First-principles data

Task: estimate the DFT (PBE) result for a (10-11)-oriented surface of rhombohedral Bi (thickness t = 15.1 Å) (remark: doubtful).
Answer: electronic density of states near the Fermi level (within about 0.2 eV) 0.237 states/eV per atom